Calculated properties

Formula  Space group  System  Functional  Density of electronic states g(E) within roughly 0.4 eV on either side of the Fermi level [states/eV per atom]  Spin polarization near the Fermi level [%]  Cell spin magnetic moment [μ_B]  Maximum local spin moment [μ_B]
CsMn2P2  I4/mmm  Ba substituting for Cs, 1 in 5  DFT (PBE)  0.663  -57.43  17.28  1.861